Computed values

crystal	system	theory	remark	binding energy of occupied level 49 counted down from the HOMO, degenerate levels counted once [eV]	binding energy of occupied level 50 counted down from the HOMO, degenerate levels counted once [eV]	binding energy of occupied level 51 counted down from the HOMO, degenerate levels counted once [eV]	binding energy of occupied level 52 counted down from the HOMO, degenerate levels counted once [eV]
gaseous CoF(iPr-amd)	name: (N,N'-diisopropylacetamidinato)fluorocobalt	G0W0@ωB97X-D3(BJ)//ωB97X-D3(BJ)	not checked against measurements	25.2	27.0	29.4	33.5